tetragonal AuNi2Y3 (space group P4/mmm, no. 123), keeping the Y3Ni2Cu lattice by HSE06 (remark: without LO-TO splitting) → top zone-centre optical mode 193 cm⁻¹
trigonal BiTlCl6 (space group P312, no. 149) by SevenNet-0+D3(BJ) (machine-learned potential) → softest optical mode frequency at q = 0 (negative if unstable) 32.17 cm⁻¹
hexagonal Zn5Au (space group P-62m, no. 189), under an applied pressure of 5 GPa by r2SCAN (remark: without LO-TO splitting) → top zone-centre optical mode 224 cm⁻¹
tetragonal Bi2Fe (space group I4/mcm, no. 140) by HSE06 (remark: doubtful; without LO-TO splitting) → top zone-centre optical mode 130 cm⁻¹
tetragonal Al5RhIr4 (space group P4/m, no. 83) by r2SCAN → D_calc 12.51 g cm⁻³, average nearest-neighbor distance 2.583 Å, lattice parameter along the a axis 6.694 Å, lattice parameter c 2.982 Å, average nearest-neighbor distance at the 8-coordinate Ir site 2.593 Å
orthorhombic AlGa2Sb3 (space group Cmc21, no. 36) by HSE06 → theoretical lowest direct bandgap 1.008 eV
monoclinic RbCsO2Cl (space group Cm, no. 8) by r2SCAN+D4 → average volume per atom 29 A^3/atom
cubic Ga3AlRu4 (space group Im-3m, no. 229) by PBEsol → density of states within about 0.4 eV of the Fermi energy 0.811 states/eV per atom, shear modulus (VRH average) 107.2 GPa, E_Hill 278.1 GPa, highest zone-center phonon frequency of the computed cell 325.9 cm⁻¹, energy relative to the composition-weighted average of RuAl and RuGa in their Pm-3m forms -4.640 meV/atom, Poisson's ratio (Hill) 0.297
PbGe12Si3 (space group P3m1) by r2SCAN → density of states within about 0.4 eV of the Fermi energy 0.107 states/eV per atom
trigonal Ca2SrAs2 (space group P-3m1, no. 164), (0001) biaxial strain, ε = -2.4% by r2SCAN → total (electronic + ionic) dielectric constant 13
trigonal WTa5 (space group P-3m1, no. 164) by SevenNet-0 (machine-learned potential) → average volume per atom 18 A^3/atom
monoclinic AgBaIBr2 (space group C2/m, no. 12) by r2SCAN → direction-averaged optical dielectric constant 3.654, long-wavelength refractive index n∞ averaged over polarisation directions 1.911
TeSe2 (space group C2) by optPBE-vdW (remark: doubtful: it relaxed to a cell whose proportions differ from the given one's by over 8%) → average volume per atom 30 A^3/atom
orthorhombic Zn3PbSeTe3 (space group Pmm2, no. 25) by r2SCAN → softest optical mode frequency at q = 0 (negative if unstable) 24.43 cm⁻¹, direction-averaged optical dielectric constant 8.115, long-wavelength refractive index n∞ averaged over polarisation directions 2.849
tetragonal MoTi3 (space group P4/nmm, no. 129) by PBEsol → average volume per atom 16 A^3/atom
trigonal Zn3PbSSe3 (space group P3m1, no. 156) by WC → theoretical band gap Eg 0.6 eV
orthorhombic Au2Cr (space group Fmmm, no. 69) by RPA@PBEsol (remark: doubtful: it includes the strain energy of another functional's geometry) → E_f 0.0 eV/atom
YPdAs (space group F-43m) by M06 → theoretical band gap Eg 1.4 eV
tetragonal Cd3Mg2Te5 (space group I-4m2, no. 119), uniaxial strain ∥ [100]: +2.4%, transverse dimensions constant by WC → elastic strain energy 3.829 meV/atom, uniaxial stress σ (positive in tension) 1.483 GPa
MgScSi2 (space group P4/mmm), on the lattice of MgScGe2 by HISS → theoretical band gap Eg 0.0 eV
rhombohedral Sc2B (space group R-3m, no. 166), keeping the Y2B lattice by r2SCAN → softest optical mode frequency at q = 0 (negative if unstable) 184.7 cm⁻¹
orthorhombic CdSr2O3 (space group Imm2, no. 44) by PBEsol → softest optical mode frequency at q = 0 (negative if unstable) 34.93 cm⁻¹, direction-averaged optical dielectric constant 4.807, long-wavelength refractive index n∞ averaged over polarisation directions 2.192
Sr4SiGeO8 (space group F222) by r2SCAN+D3(BJ) → E_f -3.0 eV/atom
hexagonal IrTiSi (space group P-62m, no. 189) by HSE06 → density of states within about 0.2 eV of the Fermi energy 0.358 states/eV per atom